DFT results

1. a single Sb adatom on Al(110): transition-state theory on PBEsol with r2SCAN+rVV10's prefactor (remark: the same calculation in r2SCAN+rVV10 missed its lab check on barriers; the prefactor is assumed, and may be tenfold off) rate per path of exchange with a surface atom (25 °C) 0.43 s⁻¹, rate per path of exchange with a surface atom (100 °C) 130 s⁻¹, rate per path of exchange with a surface atom (250 °C) 90000 s⁻¹, rate per path of exchange with a surface atom (400 °C) 3.3e+06 s⁻¹
2. a single Ni adatom on Ag(100): transition-state theory on RPBE with r2SCAN+rVV10's prefactor (remark: the same calculation in r2SCAN+rVV10 missed its lab check on barriers; the prefactor is assumed, and may be tenfold off) rate per path of exchange with a surface atom (25 °C) 1.9e+07 s⁻¹, rate per path of exchange with a surface atom (100 °C) 2.3e+08 s⁻¹, rate per path of exchange with a surface atom (250 °C) 3.8e+09 s⁻¹, rate per path of exchange with a surface atom (400 °C) 1.8e+10 s⁻¹
3. single Ru adatom on a (1×1) Ag bilayer on Ru(0001): transition-state theory on RPBE (remark: not checked against measurements; the adatom is metastable, as it's lower once it enters or rearranges the surface; the added element's arrangement is assumed; the prefactor is assumed, and may be tenfold off; only a scale, as the barrier is under 3 kT) rate per path of exchange with a surface atom (25 °C) 6.2e+12 s⁻¹, rate per path of exchange with a surface atom (100 °C) 7.8e+12 s⁻¹, rate per path of exchange with a surface atom (250 °C) 1.1e+13 s⁻¹, rate per path of exchange with a surface atom (400 °C) 1.4e+13 s⁻¹
4. single Co adatom on Ru(1 ML, pseudomorphic)/Ta(110): transition-state theory on r2SCAN+rVV10 (remark: not checked against measurements; it's partly embedded in the top layer; functionals disagree on its spin; the slab's magnetism may be an artefact; the clean slab's structure differs between functionals; the added element's arrangement is assumed; the prefactor is assumed, and may be tenfold off) rate per path of exchange with a surface atom (25 °C) 900 s⁻¹, rate per path of exchange with a surface atom (100 °C) 110000 s⁻¹, rate per path of exchange with a surface atom (250 °C) 2.7e+07 s⁻¹, rate per path of exchange with a surface atom (400 °C) 6.2e+08 s⁻¹